DFT results

formula  space group  system  method  remark  result  measured
HgCdSSe  P6₃mc  at the lattice parameters of HgZnSSe  HSE06  -  average nearest-neighbor distance 2.486 Å; mean distance d_avg of the 4 nearest atoms from the Cd site 2.521 Å  -
Ti₂Mo₂N₃  C2/m  -  rSCAN  doubtful: it includes the strain energy of another functional's geometry  ΔE_f -1.18 eV atom⁻¹  -
Ge₇C  Cm  -  r2SCAN  -  ΔE_f 0.34 eV atom⁻¹  -
BaSrInRh3O8  R3m  -  HSE06  -  ΔE_f -1.57 eV atom⁻¹  -
LaIrAl₆  P4/mmm  -  PET-OMAD-S (machine-learned potential)  without LO-TO splitting  highest Γ-point phonon frequency 405 cm-1  -
HfZr₂SiC₄  P3m1  biaxially strained by +1.5% in the (11-20) plane  DD-r²SCANH  -  theoretical smallest direct gap 1.633 eV  -
LiLuNiSn  F-43m  +1% biaxial strain in the (001) plane  OFR2  -  average volume per atom 16.5 A^3/atom  -
HfInSe₂  R-3m  -  LDA  doubtful: it includes the strain energy of another functional's geometry  ΔE_f -0.90 eV atom⁻¹  -
Nb₂Mo₃  C2/m  -  PET-OMat-S (machine-learned potential)  -  ΔE_f -0.07 eV atom⁻¹  -
ordered SnSe₀.₂₅Te₀.₇₅  P4/mmm  -  PET-OMAD-S (machine-learned potential)  -  ΔE_f -0.32 eV atom⁻¹  -
WHfZrO₆  P312  -  PBEsol  -  average volume per atom 11.7 A^3/atom  -
Sn4STe3  R-3m  -  PET-OMAD-S (machine-learned potential)  -  lowest zone-center optical phonon frequency (negative if imaginary) 22.64 cm-1  -
Y2N  R-3m  -  mBEEF  -  average volume per atom 21.1 A^3/atom  -
Hg₂Zn₃Se₄Te  R3m  -  r²SCAN+D3(BJ)  -  average volume per atom 26.1 A^3/atom  -
Cd2InGa3O8  R-3m  -  PET-OMAD-S (machine-learned potential)  -  elastic stiffness coefficient c44 49.43 GPa; ν_VRH 0.340; longitudinal sound speed in the polycrystalline material 5.924 km/s; isotropic aggregate V_S 2.919 km/s; Debye temperature derived from elastic moduli 425.8 K  -
KLi₂Bi  R-3m  -  HSE06  -  electron effective mass 0.13 mₑ  -
beta-NaFeO2-type MgSiN₂  -  biaxially strained by +2.25% in the (100) plane  PBEsol  -  average volume per atom 11.0 A^3/atom  -
In₅Sn  Cmmm  -  MACE-MPA-0 (machine-learned potential)  doubtful: it relaxed to a cell whose proportions differ from the given one's by over 8%; without LO-TO splitting  highest Γ-point phonon frequency 103 cm-1  -
Sb₄Se₃  R-3m  at 3 GPa  optPBE-vdW  -  theoretical band gap 0.00 eV  -
Sc₂SSe₂  Immm  -  MACE-MPA-0 (machine-learned potential)  without LO-TO splitting  highest Γ-point phonon frequency 263 cm-1  -
CuIr₃  Cmmm  +2.4% axial strain along [100] at fixed cross-section  optB88-vdW  -  theoretical band gap 0.00 eV  -
PbSiO₃  Pm-3m  biaxially strained by -1.5% in the (001) plane  HSE06  -  theoretical smallest direct gap 4.014 eV  -
SrLa2S2F4  I4/mmm  -1% biaxial strain in the (001) plane  HSE06  -  average volume per atom 17.9 A^3/atom  -
Ba₂AlGa₃O₈  P1  -  PBEsol  -  theoretical band gap 3.44 eV  -
GeS2  P42/nmc  -  DD-RSH-CAM  -  theoretical smallest direct gap 2.939 eV  -
Si₇C  P-4m2  +1% biaxial (001) strain at constant perpendicular cell length  M06-SX  doubtful  theoretical smallest direct gap 0.277 eV  -
Hf₂CrN₃  Immm  biaxially strained by +0.75% in the (001) plane  PBEsol  -  magnetization M 0.36 Bohr magnetons per atom  -
AgAlGeS₄  I-4  -  PBEsol  -  lowest zone-center optical phonon frequency (negative if imaginary) 60.90 cm-1; direction-averaged optical dielectric constant 6.231; long-wavelength refractive index n_∞ averaged over polarisation directions 2.496; birefringence n_∥ − n_⊥ relative to the optic axis 0.032  -
Ta₃Pd  Cmmm  -  HSE06  -  theoretical band gap 0.00 eV  -
PtSi  Cmcm  -  PBEsol  -  theoretical band gap 0.00 eV  PtSi (B31, Pnma): band gap 0 eV (a metal, no gap)
Ga₃AlN₃As  Cm  -  HSE06  -  density of states N(E) averaged over approximately E_F ± 0.2 eV 0.014 states/eV per atom  -
ordered Ge₀.₂₅Si₀.₇₅  I-42d  -1.5% [100] uniaxial strain  GFN1-xTB (tight binding)  -  ΔE vs. the undeformed cell 1.325 meV/atom; axial stress under uniaxial loading (tensile positive) -1.234 GPa  -